DFT results

1. V5P6 (Cmmm): r2SCAN meta-GGA mass density 5.029 g/cc, mean nearest-neighbor separation 2.262 Å, cell length a 4.183 Å, b 22.17 Å, unit-cell parameter c 3.138 Å, average first-shell bond length around the P site 2.254 Å